First-principles data

We ran r2SCAN shifted to the HSE06 gap on trigonal Cs<sub>3</sub>AmSb<sub>2</sub>O<sub>6</sub> [P-3m1] and found that its ordinary refractive index at 589 nm is 1.92 and its refractive index at 589 nm for light polarized along c is 1.82.

We ran r2SCAN meta-GGA on orthorhombic Y<sub>12</sub>Pd<sub>5</sub>In [Immm] and found that its R at λ = 450 nm is 51 %, its R at λ = 550 nm is 56 %, its R at λ = 633 nm is 56 % and its R at λ = 650 nm is 57 %.